First-principles data

cubic Laves phase LaIr2, neutral lanthanum-site vacancy, Ir-rich case, periodic cell with 24 atoms; PET-MAD-S 1.6 (machine-learned potential); defect formation enthalpy ΔHf: 1.4 eV
rutile HfO2 (space group P42/mnm), (110) surface, 10.4 Å film; r2SCAN meta-GGA; surface energy γ: 1.4 J/m^2
ZnGeHf2O6 (space group R3); r2SCAN meta-GGA; effective mass of electrons: 0.71 m₀
Pt2Ga3 (space group P-3m1), (0001) surface, 5.2 Å film; optB88-vdW; vacuum work function: 4.7 eV
TiCrTa2O8 (space group Imm2); CHGNet 0.3.0 (machine-learned potential); Debye temperature derived from elastic moduli: 400.1 K
CuFeTi2O6 (space group R3); DFT (PBEsol); unit-cell edge length a: 5.040 Å; c: 13.81 Å
In4O3Te3 (space group P1), neutral oxygen-site vacancy (site 3 of 3), 30-atom simulation cell; r2SCAN meta-GGA (remark: doubtful: the cell's symmetry or starting geometry may have kept it from a lower structure); avg. 1NN radial relaxation around the defect (+ outward, − inward): 0.233 Å; greatest distance moved by any host atom: 0.779 Å
Si3GeC4 (space group P-43m); MACE-MPA-0+D3(BJ) (machine-learned potential); mean atomic volume: 11 A^3/atom